Relaxed structures from a DFT study of interstitial H at the Ga core of the Lomer edge dislocation in GaP (F-43m)

They can include metastable forms and reference structures, such as a clean host or a free molecule. Learned potentials proposed many of the starting structures, and made any amorphous part.

The defect in the dipole's cell (Ga280HP280, charge +3), relaxed in r2SCAN:
561
Lattice="19.1433 -19.3605 -1.9294 19.1434 19.3605 1.9258 0 0 15.4207" pbc="T T T"
Ga 19.166 -17.298 -0.001
P 17.364 -15.866 -0.002
P 21.182 -15.914 -0.002
Ga 19.66 -11.771 -0.002
Ga 23.497 -11.798 -0.002
Ga 15.913 -11.676 0
Ga 12.148 -11.514 0
P 21.595 -10.388 -0.002
P 25.492 -10.45 -0.002
P 10.207 -10.26 0.001
P 14.079 -10.267 0.001
P 17.821 -10.337 -0.001
Ga 8.289 -6.431 0.004
Ga 12.125 -6.431 0.003
Ga 15.889 -6.32 0.001
Ga 19.608 -6.229 0
Ga 23.458 -6.208 -0.002
Ga 27.382 -6.12 -0.002
Ga 31.32 -6.12 -0.003
P 10.207 -5.173 0.01
P 6.455 -5.036 0.015
P 13.958 -5.036 0.014
P 17.666 -4.846 0.003
P 21.474 -4.828 -0.001
P 25.357 -4.768 -0.002
P 33.344 -4.768 -0.003
P 29.351 -4.652 -0.002
Ga 5.303 -0.78 0.013
Ga 15.111 -0.779 0.012
Ga 1.455 -0.712 0.002
Ga 18.959 -0.713 0.001
Ga 22.838 -0.67 -0.002
Ga 35.863 -0.669 -0.003
Ga 26.785 -0.575 -0.002
Ga 31.916 -0.575 -0.003
Ga 8.999 -1.138 0.054
Ga 11.415 -1.138 0.055
P 18.782 -18.643 1.926
Ga 17.584 -14.508 1.926
Ga 21.395 -14.545 1.924
P 23.405 -13.195 1.925
P 19.542 -13.136 1.925
P 15.836 -12.996 1.926
Ga 10.207 -8.975 1.928
Ga 14.075 -8.977 1.927
Ga 17.832 -9.001 1.926
Ga 21.607 -8.999 1.926
Ga 25.488 -9.017 1.925
Ga 29.351 -9.02 1.925
P 8.271 -7.713 1.929
P 12.143 -7.713 1.929
P 15.949 -7.629 1.928
P 19.695 -7.594 1.926
P 23.533 -7.611 1.925
P 27.418 -7.557 1.925
Ga 10.207 -3.881 1.932
Ga 6.559 -3.71 1.932
Ga 13.856 -3.71 1.931
Ga 17.484 -3.486 1.927
Ga 21.298 -3.454 1.926
Ga 25.229 -3.371 1.925
Ga 33.472 -3.371 1.925
Ga 29.351 -3.221 1.925
P 8.448 -2.434 1.933
P 11.966 -2.434 1.933
P 4.906 -2.127 1.929
P 15.508 -2.126 1.928
P 19.292 -2.063 1.926
P 23.149 -2.031 1.926
P 35.552 -2.03 1.924
P 27.154 -1.926 1.925
P 31.547 -1.926 1.925
Ga 7.863 1.866 1.935
Ga 12.551 1.866 1.935
Ga 3.882 2.026 1.93
Ga 16.533 2.026 1.928
Ga 20.392 2.062 1.926
Ga 24.176 2.118 1.926
Ga 34.526 2.118 1.924
Ga 27.7 2.574 1.925
Ga 31 2.574 1.925
P 10.207 3.002 1.929
P 5.99 3.343 1.928
P 14.424 3.342 1.928
P 18.376 3.447 1.926
P 22.194 3.494 1.926
P 25.757 3.771 1.925
P 32.943 3.771 1.925
P 29.35 4.12 1.925
Ga 8.27 7.436 1.929
Ga 12.144 7.436 1.929
Ga 16.061 7.563 1.926
Ga 19.898 7.59 1.926
Ga 23.644 7.685 1.926
Ga 27.41 7.847 1.926
P 10.207 8.894 1.928
P 14.065 8.911 1.927
P 17.962 8.972 1.926
P 21.736 9.024 1.926
P 25.478 9.094 1.928
Ga 23.668 13.04 1.928
Ga 19.95 13.132 1.928
Ga 16.1 13.152 1.927
P 18.083 14.533 1.927
P 21.891 14.514 1.931
P 10.207 -5.174 3.849
P 13.96 -5.029 3.85
Ga 8.998 -1.149 3.828
Ga 11.415 -1.149 3.827
Ga 5.303 -0.781 3.85
Ga 15.11 -0.78 3.849
P 13 0.526 3.85
Ga 19.163 -17.298 3.852
P 17.362 -15.865 3.853
P 21.179 -15.911 3.852
Ga 19.66 -11.771 3.853
Ga 23.497 -11.798 3.852
Ga 15.913 -11.675 3.853
Ga 12.148 -11.514 3.854
P 21.595 -10.388 3.853
P 25.492 -10.45 3.852
P 10.207 -10.262 3.853
P 14.079 -10.266 3.853
P 17.822 -10.338 3.853
Ga 8.287 -6.426 3.854
Ga 12.127 -6.425 3.853
Ga 15.886 -6.315 3.853
Ga 19.607 -6.227 3.853
Ga 23.458 -6.208 3.853
Ga 27.382 -6.12 3.852
Ga 31.32 -6.12 3.852
P 6.455 -5.029 3.85
P 17.666 -4.845 3.851
P 21.475 -4.828 3.853
P 25.358 -4.768 3.853
P 33.343 -4.768 3.852
P 29.351 -4.652 3.852
Ga 1.454 -0.713 3.854
Ga 18.96 -0.713 3.853
Ga 22.839 -0.67 3.853
Ga 35.863 -0.669 3.852
Ga 26.786 -0.575 3.853
Ga 31.916 -0.575 3.852
P 7.414 0.526 3.85
P 3.51 0.674 3.854
P 16.904 0.675 3.853
P 20.776 0.717 3.853
P 24.66 0.787 3.853
P 34.042 0.788 3.852
P 28.231 1.296 3.853
P 30.47 1.296 3.853
Ga 10.207 4.483 3.85
Ga 6.152 4.736 3.852
Ga 14.262 4.735 3.851
Ga 18.162 4.816 3.852
Ga 21.974 4.852 3.853
Ga 25.658 5.09 3.852
Ga 33.043 5.089 3.852
Ga 29.351 5.364 3.853
P 8.248 5.983 3.854
P 12.167 5.983 3.854
P 16.152 6.166 3.853
P 20.016 6.224 3.853
P 23.721 6.364 3.853
P 27.417 6.569 3.853
P 31.284 6.569 3.852
Ga 14.07 10.344 3.854
Ga 17.951 10.361 3.854
Ga 21.726 10.36 3.853
Ga 25.483 10.384 3.853
P 16.025 11.75 3.854
P 23.608 11.732 3.855
P 12.14 11.804 3.854
P 19.862 11.767 3.854
Ga 18.26 15.907 3.854
Ga 22.073 15.874 3.855
P 20.265 17.298 3.854
P 8.456 -2.464 5.726
P 11.958 -2.464 5.726
P 18.771 -18.641 5.781
Ga 17.584 -14.508 5.78
Ga 21.397 -14.545 5.779
P 23.407 -13.196 5.78
P 19.543 -13.137 5.781
P 15.837 -12.996 5.781
Ga 10.207 -8.979 5.78
Ga 14.077 -8.98 5.78
Ga 17.833 -9.002 5.781
Ga 21.607 -9 5.78
Ga 25.489 -9.017 5.78
Ga 29.351 -9.02 5.779
P 8.27 -7.718 5.776
P 12.144 -7.718 5.775
P 15.951 -7.631 5.778
P 19.696 -7.594 5.78
P 23.534 -7.611 5.78
P 27.418 -7.557 5.78
Ga 10.206 -3.922 5.784
Ga 6.541 -3.727 5.773
Ga 13.873 -3.727 5.773
Ga 17.491 -3.492 5.777
Ga 21.3 -3.456 5.78
Ga 25.23 -3.372 5.78
Ga 33.471 -3.372 5.78
Ga 29.351 -3.221 5.78
P 4.9 -2.13 5.774
P 15.513 -2.13 5.773
P 19.295 -2.064 5.779
P 23.15 -2.031 5.78
P 35.551 -2.031 5.779
P 27.155 -1.926 5.78
P 31.546 -1.926 5.78
Ga 7.859 1.87 5.751
Ga 12.555 1.87 5.75
Ga 3.876 2.027 5.775
Ga 16.538 2.027 5.774
Ga 20.395 2.062 5.78
Ga 24.177 2.118 5.781
Ga 34.524 2.118 5.779
Ga 27.701 2.574 5.78
Ga 31 2.574 5.78
P 10.207 3.001 5.779
P 5.987 3.346 5.779
P 14.427 3.346 5.779
P 18.379 3.449 5.78
P 22.195 3.495 5.781
P 25.758 3.772 5.78
P 32.943 3.771 5.78
P 29.35 4.121 5.78
Ga 8.271 7.437 5.779
Ga 12.144 7.437 5.778
Ga 16.061 7.562 5.781
Ga 19.898 7.589 5.781
Ga 23.645 7.685 5.78
Ga 27.409 7.846 5.78
P 10.207 8.894 5.781
P 14.065 8.911 5.781
P 17.962 8.972 5.782
P 21.736 9.023 5.78
P 25.479 9.094 5.779
Ga 23.672 13.045 5.78
Ga 19.95 13.133 5.781
Ga 16.1 13.153 5.782
P 18.083 14.533 5.781
P 21.891 14.516 5.779
Ga 19.164 -17.299 7.708
P 17.364 -15.865 7.709
P 21.183 -15.911 7.709
Ga 19.661 -11.772 7.709
Ga 23.498 -11.799 7.708
Ga 15.914 -11.677 7.708
Ga 12.148 -11.515 7.709
P 25.493 -10.45 7.708
P 21.596 -10.388 7.708
P 10.207 -10.262 7.708
P 14.08 -10.268 7.707
P 17.822 -10.338 7.709
Ga 8.278 -6.45 7.706
Ga 12.135 -6.449 7.706
Ga 15.896 -6.327 7.706
Ga 19.611 -6.231 7.707
Ga 23.46 -6.209 7.708
Ga 27.382 -6.121 7.708
Ga 31.319 -6.121 7.708
P 10.207 -5.201 7.7
P 6.454 -5.043 7.694
P 13.961 -5.043 7.694
P 17.669 -4.848 7.704
P 21.476 -4.828 7.708
P 25.358 -4.768 7.708
P 33.343 -4.768 7.707
P 29.351 -4.653 7.708
Ga 8.669 -1.259 7.661
Ga 11.746 -1.259 7.662
Ga 5.233 -0.789 7.699
Ga 15.182 -0.789 7.698
Ga 1.434 -0.716 7.708
Ga 18.981 -0.716 7.707
Ga 22.845 -0.67 7.708
Ga 35.856 -0.67 7.707
H 10.209 -0.579 7.727
Ga 26.787 -0.575 7.708
Ga 31.914 -0.575 7.708
P 7.328 0.572 7.699
P 13.086 0.573 7.699
P 3.476 0.687 7.708
P 16.938 0.687 7.707
P 20.787 0.72 7.708
P 24.663 0.788 7.709
P 34.038 0.788 7.707
P 28.231 1.296 7.708
P 30.47 1.296 7.708
Ga 10.207 4.494 7.692
Ga 6.156 4.736 7.705
Ga 14.258 4.737 7.704
Ga 18.161 4.815 7.707
Ga 21.974 4.852 7.708
Ga 25.658 5.09 7.708
Ga 33.043 5.089 7.707
Ga 29.351 5.364 7.708
P 8.248 5.987 7.707
P 12.166 5.987 7.707
P 16.15 6.164 7.709
P 20.015 6.224 7.709
P 23.721 6.365 7.707
P 27.417 6.569 7.708
P 31.284 6.569 7.707
Ga 14.069 10.343 7.709
Ga 17.951 10.36 7.709
Ga 21.724 10.358 7.708
Ga 25.48 10.38 7.706
P 16.024 11.749 7.709
P 23.607 11.73 7.705
P 12.14 11.803 7.709
P 19.862 11.766 7.707
Ga 18.258 15.905 7.708
Ga 22.067 15.868 7.705
P 20.262 17.296 7.707
P 18.78 -18.641 9.637
Ga 17.585 -14.508 9.637
Ga 21.398 -14.545 9.638
P 23.409 -13.197 9.636
P 19.544 -13.137 9.637
P 15.837 -12.996 9.637
Ga 10.207 -8.983 9.638
Ga 14.081 -8.986 9.636
Ga 17.835 -9.003 9.637
Ga 21.608 -9 9.636
Ga 25.49 -9.018 9.636
Ga 29.351 -9.021 9.636
P 8.267 -7.724 9.635
P 12.147 -7.724 9.635
P 15.951 -7.631 9.636
P 19.696 -7.594 9.636
P 23.534 -7.611 9.636
P 27.418 -7.558 9.636
Ga 10.206 -3.993 9.648
Ga 6.505 -3.767 9.627
Ga 13.909 -3.767 9.626
Ga 17.501 -3.505 9.635
Ga 21.302 -3.458 9.636
Ga 25.231 -3.372 9.636
Ga 33.471 -3.372 9.635
Ga 29.351 -3.222 9.635
P 8.467 -2.51 9.606
P 11.946 -2.511 9.607
P 4.898 -2.137 9.63
P 15.516 -2.137 9.629
P 19.296 -2.065 9.636
P 23.15 -2.031 9.636
P 35.551 -2.031 9.635
P 27.155 -1.926 9.636
P 31.547 -1.926 9.635
Ga 7.881 1.883 9.607
Ga 12.534 1.884 9.607
Ga 3.883 2.029 9.632
Ga 16.532 2.029 9.631
Ga 20.393 2.062 9.636
Ga 24.176 2.118 9.636
Ga 34.525 2.118 9.635
Ga 27.7 2.574 9.635
Ga 31 2.574 9.636
P 10.207 3.017 9.626
P 5.998 3.347 9.637
P 14.416 3.347 9.637
P 18.375 3.45 9.637
P 22.194 3.495 9.637
P 25.757 3.772 9.636
P 32.943 3.771 9.635
P 29.35 4.121 9.635
Ga 8.272 7.436 9.635
Ga 12.143 7.436 9.635
Ga 16.059 7.562 9.637
Ga 19.897 7.589 9.637
Ga 23.643 7.684 9.635
Ga 27.409 7.846 9.635
P 10.207 8.894 9.637
P 14.064 8.91 9.637
P 17.961 8.972 9.637
P 21.735 9.023 9.636
P 25.477 9.093 9.634
Ga 23.662 13.034 9.633
Ga 19.947 13.13 9.635
Ga 16.098 13.152 9.637
P 18.082 14.532 9.636
P 21.889 14.513 9.632
Ga 19.167 -17.298 11.566
P 17.365 -15.866 11.564
P 21.186 -15.913 11.564
Ga 19.661 -11.772 11.564
Ga 23.498 -11.799 11.564
Ga 15.914 -11.677 11.565
Ga 12.149 -11.515 11.565
P 25.493 -10.45 11.563
P 21.596 -10.388 11.563
P 10.207 -10.263 11.566
P 14.08 -10.267 11.566
P 17.822 -10.338 11.565
Ga 8.269 -6.457 11.567
Ga 12.145 -6.457 11.567
Ga 15.895 -6.326 11.566
Ga 19.611 -6.232 11.565
Ga 23.46 -6.209 11.564
Ga 27.382 -6.121 11.563
Ga 31.319 -6.121 11.563
P 10.207 -5.221 11.573
P 6.454 -5.036 11.57
P 13.96 -5.037 11.569
P 17.668 -4.848 11.567
P 21.475 -4.829 11.564
P 25.358 -4.768 11.563
P 33.343 -4.769 11.563
P 29.351 -4.653 11.563
Ga 8.418 -1.397 11.592
Ga 11.996 -1.397 11.592
Ga 5.225 -0.816 11.57
Ga 15.19 -0.816 11.57
Ga 1.442 -0.719 11.567
Ga 18.973 -0.72 11.565
Ga 22.841 -0.671 11.564
Ga 35.86 -0.67 11.563
Ga 26.786 -0.575 11.563
Ga 31.915 -0.575 11.563
P 7.401 0.599 11.569
P 13.014 0.599 11.569
P 3.497 0.691 11.566
P 16.918 0.691 11.565
P 20.778 0.719 11.564
P 24.66 0.788 11.564
P 34.042 0.788 11.562
P 28.231 1.296 11.563
P 30.47 1.296 11.563
Ga 10.207 4.492 11.569
Ga 6.159 4.736 11.568
Ga 14.255 4.736 11.568
Ga 18.16 4.816 11.566
Ga 21.973 4.853 11.564
Ga 25.657 5.09 11.563
Ga 33.044 5.089 11.563
Ga 29.351 5.364 11.563
P 8.25 5.986 11.565
P 12.165 5.986 11.565
P 16.148 6.163 11.565
P 20.014 6.223 11.565
P 23.72 6.365 11.564
P 27.417 6.569 11.563
P 31.284 6.569 11.563
Ga 14.068 10.343 11.565
Ga 17.95 10.36 11.565
Ga 21.723 10.357 11.564
Ga 25.476 10.374 11.563
P 16.024 11.749 11.564
P 23.607 11.73 11.563
P 12.14 11.803 11.565
P 19.861 11.766 11.564
Ga 18.255 15.902 11.564
Ga 22.056 15.856 11.562
P 20.262 17.296 11.563
P 18.783 -18.643 13.492
Ga 17.585 -14.508 13.492
Ga 21.397 -14.546 13.493
P 23.407 -13.196 13.491
P 19.543 -13.137 13.491
P 15.837 -12.996 13.493
Ga 10.207 -8.98 13.493
Ga 14.079 -8.983 13.495
Ga 17.834 -9.002 13.492
Ga 21.607 -9 13.491
Ga 25.489 -9.017 13.491
Ga 29.351 -9.021 13.492
P 8.268 -7.72 13.5
P 12.146 -7.72 13.5
P 15.95 -7.63 13.494
P 19.695 -7.594 13.493
P 23.534 -7.611 13.491
P 27.418 -7.557 13.491
Ga 10.207 -3.95 13.479
Ga 6.525 -3.749 13.508
Ga 13.889 -3.749 13.507
Ga 17.494 -3.499 13.497
Ga 21.299 -3.457 13.492
Ga 25.229 -3.372 13.491
Ga 33.472 -3.372 13.491
Ga 29.351 -3.222 13.491
P 4.904 -2.133 13.509
P 15.51 -2.133 13.508
P 19.292 -2.064 13.494
P 23.148 -2.031 13.492
P 35.553 -2.031 13.49
P 27.154 -1.926 13.491
P 31.547 -1.926 13.49
Ga 7.886 1.881 13.546
Ga 12.528 1.881 13.546
Ga 3.888 2.028 13.505
Ga 16.526 2.028 13.503
Ga 20.391 2.062 13.493
Ga 24.175 2.118 13.492
Ga 34.526 2.119 13.49
Ga 27.7 2.574 13.491
Ga 31 2.574 13.491
P 10.207 3.019 13.504
P 6.001 3.344 13.495
P 14.413 3.344 13.494
P 18.372 3.447 13.492
P 22.192 3.494 13.492
P 25.757 3.771 13.491
P 32.944 3.771 13.49
P 29.35 4.121 13.491
Ga 8.272 7.436 13.496
Ga 12.143 7.436 13.495
Ga 16.059 7.562 13.493
Ga 19.897 7.589 13.492
Ga 23.643 7.684 13.492
Ga 27.409 7.845 13.491
P 10.207 8.894 13.493
P 14.064 8.91 13.492
P 17.961 8.972 13.492
P 21.735 9.023 13.492
P 25.477 9.093 13.493
Ga 23.663 13.035 13.492
Ga 19.947 13.129 13.492
Ga 16.098 13.151 13.492
P 18.082 14.532 13.492
P 21.889 14.513 13.494
P 8.463 -2.476 13.578
P 11.951 -2.476 13.578
P 7.414 0.53 15.432
P 13 0.53 15.432
P 3.512 0.676 15.423
P 16.902 0.676 15.422
P 20.774 0.717 15.419
P 24.659 0.787 15.419
P 34.043 0.788 15.417
P 28.231 1.296 15.418
P 30.47 1.295 15.418
Ga 10.207 4.493 15.437
Ga 6.155 4.734 15.425
Ga 14.259 4.734 15.425
Ga 18.16 4.815 15.421
Ga 21.973 4.852 15.42
Ga 25.657 5.09 15.419
Ga 33.044 5.089 15.418
Ga 29.351 5.364 15.418
P 8.247 5.986 15.423
P 12.167 5.986 15.423
P 16.15 6.164 15.42
P 20.015 6.223 15.419
P 23.72 6.364 15.419
P 27.417 6.569 15.419
P 31.284 6.569 15.419
Ga 14.069 10.343 15.42
Ga 17.951 10.36 15.42
Ga 21.724 10.358 15.419
Ga 25.478 10.378 15.422
P 16.024 11.749 15.42
P 23.607 11.731 15.421
P 12.14 11.803 15.42
P 19.862 11.767 15.42
Ga 18.258 15.904 15.42
Ga 22.064 15.862 15.425
P 20.266 17.297 15.421
